* F-modified H-Si(110) (originally one H on each top Si, 0.8 F/nm² in place of H), recoil ejection of F from the surface, single recoil event of 7.016 eV, outermost F knocked outward at 0° to the surface normal, 1 F-Si bond to the substrate, 1.25 nm² supercell at 0 K: r²SCAN molecular dynamics greatest force pulling the F back 3.54 eV/Å, rise of the F at the greatest force 0.54 Å, angle of its flight from the normal (as the F comes clear) 26 degrees, kinetic energy of its lateral motion (as the F comes clear) 0.20 eV, kinetic energy of the slab (as the F comes clear) 0.31 eV, largest displacement in the slab (as the F comes clear) 0.49 Å